Calculated properties

Within r²SCAN, Cd1 Ge1 Mg1 (F-43m) (under uniaxial strain of +1.5% in the [111] direction) is found to have an average volume per atom of 22 Å³/atom.

tetragonal WO3 (P4/nmm) ([100], [001] shear strain component = +6.75%) was studied in PBEsol, where its elastic strain energy equals 12.04 meV/atom and its shearing stress (τ) equals 4.083 GPa.